First-principles data

crystal	space group	system	method	remark	result
Sr2RuSnO6	P4/mcc	-	DFT-LDA	doubtful: it includes the strain energy of another functional's geometry	energy relative to the ordered I4/m structure -11.02 meV atom⁻¹
Ta<sub>3</sub>VW<sub>2</sub>N<sub>6</sub>	Pmm2	-	GGA-PBEsol	-	DOS within ~0.4 eV of E<sub>F</sub> 0.342 states/eV per atom
Ti4S7Te	Pm	-	DFT-LDA	-	DOS within ~0.4 eV of E<sub>F</sub> 0.493 states/eV per atom
Nb<sub>3</sub>CN<sub>2</sub>	Pmmn	-1% equibiaxial strain in (001)	GGA-PBE	-	unit cell dimension a 3.108 Å; lattice parameter b 4.384 Å; unit cell dimension c 9.558 Å; crystal density 8.129 g cm⁻³; average nearest-neighbour interatomic distance 2.190 Å; shortest C nearest-neighbour distance 2.179 Å